Computed values

Ti2SiGe [C2/m]; GGA-PBE (remark: without LO-TO splitting); top optical phonon: 362 cm-1
MnCrCdO4 [C2/c], [100]–[010] shear strain: +5.4%; PET-OMat-S (machine-learned potential); energy relative to the unstrained cell: 8.686 meV/atom; shear stress: 4.245 GPa
SiGe [C2/m]; PET-MAD-S 1.6 (machine-learned potential); volume: 21.4 Å³/atom
TiZrN2I2 [Pmm2]; PBE+D3(BJ); mean electron mass: 0.34 m_e